Compound & Symmetry & Theory & Remark & Result \\
\hline
hexagonal Mg(10-10) on a trigonal Mg3Nb6O11(0001) substrate & - & r2SCAN+rVV10 & this method failed a lab check: work of separation & work of separation 1.65 J/m² \\
orthorhombic perovskite-structured YAlO3(001)/CuZn(110) interface & - & r2SCAN+rVV10 with HSE06 band edges & - & electron barrier 3.32 eV \\
(01-12) Ti3N2 surface & #167 & DFT (r2SCAN) & - & work function 3.11 eV \\
MoAlGe & P3212 & DFT (r2SCAN) & - & formation energy -0.27 eV per atom \\